Compound; Symmetry; Method; Result
RhIr₂Ga₆; P3̄m1, No. 164; r2SCAN meta-GGA; "elastic constant C11 187 GPa; elastic constant C12 128 GPa; elastic constant C13 124 GPa; elastic constant C33 191 GPa; elastic constant C44 23.2 GPa; elastic constant C14 -7.4 GPa"
FeCo₂Pt₆; Fmmm, No. 69; r2SCAN meta-GGA; "elastic constant C44 104 GPa; elastic constant C55 163 GPa; elastic constant C66 104 GPa"
Ba₃ZnIrO₆; C2/c, No. 15; r2SCAN meta-GGA; "elastic constant C44 19.3 GPa; elastic constant C55 65.6 GPa; elastic constant C66 30.2 GPa; elastic constant C15 13.6 GPa; elastic constant C25 -10.4 GPa; elastic constant C35 -0.2 GPa"
Y₂MgAu₃Zn₄; P4̄m2, No. 115; r2SCAN meta-GGA; "elastic constant C11 92.4 GPa; elastic constant C12 93.7 GPa; elastic constant C13 82.4 GPa; elastic constant C33 136 GPa; elastic constant C44 39.2 GPa; elastic constant C66 46.2 GPa"
Ti₂Te; C2/m, No. 12; r2SCAN meta-GGA; "elastic constant C11 140 GPa; elastic constant C12 42.1 GPa; elastic constant C13 40.7 GPa; elastic constant C22 108 GPa; elastic constant C23 42.7 GPa; elastic constant C33 134 GPa"
K₃Na₂InO₄; P2₁/c, No. 14; r2SCAN meta-GGA; "elastic constant C11 84.7 GPa; elastic constant C12 31.8 GPa; elastic constant C13 37.4 GPa; elastic constant C22 75.4 GPa; elastic constant C23 29.5 GPa; elastic constant C33 56.9 GPa"
C18H8CuF4N2O4; P-1; r²SCAN+rVV10; "elastic constant C24 -0.8 GPa; elastic constant C25 -1.4 GPa; elastic constant C26 8.0 GPa; elastic constant C34 -4.0 GPa; elastic constant C35 -3.8 GPa; elastic constant C36 0.8 GPa"
Zr₃Ti₂Ga₃; P6₃/mcm, No. 193; r2SCAN meta-GGA; "elastic constant C11 244 GPa; elastic constant C12 88.4 GPa; elastic constant C13 47.2 GPa; elastic constant C33 217 GPa; elastic constant C44 65.7 GPa"
Sr2Ge3O8; P21/c; r2SCAN meta-GGA; elastic constant C46 -10.0 GPa
Ti₄NbCo; P4/mmm, No. 123; r2SCAN meta-GGA; "elastic constant C11 230 GPa; elastic constant C12 69.2 GPa; elastic constant C13 118 GPa; elastic constant C33 145 GPa; elastic constant C44 53.5 GPa; elastic constant C66 30.3 GPa"
Ta₄Co₃; P6/mmm, No. 191; r2SCAN meta-GGA; "elastic constant C11 409 GPa; elastic constant C12 128 GPa; elastic constant C13 118 GPa; elastic constant C33 403 GPa; elastic constant C44 81.9 GPa"
La₄Rh₃Cu; Pmm2, No. 25; r2SCAN meta-GGA; "elastic constant C44 31.9 GPa; elastic constant C55 11.9 GPa; elastic constant C66 16.6 GPa"
Y2AgGe2; P4/mbm; r2SCAN meta-GGA; "elastic constant C11 119 GPa; elastic constant C12 62.3 GPa; elastic constant C13 61.6 GPa; elastic constant C33 156 GPa; elastic constant C44 70.6 GPa; elastic constant C66 56.0 GPa"
Y₃Zn₃Ga; Imm2, No. 44; r2SCAN meta-GGA; "elastic constant C11 80.2 GPa; elastic constant C12 58.9 GPa; elastic constant C13 41.6 GPa; elastic constant C22 121 GPa; elastic constant C23 51.6 GPa; elastic constant C33 125 GPa"
PtGeO₄; C2/m, No. 12; r²SCAN+rVV10; elastic constant C46 -68.2 GPa
PrRuSi2; P21/m; r2SCAN meta-GGA; elastic constant C46 -3.5 GPa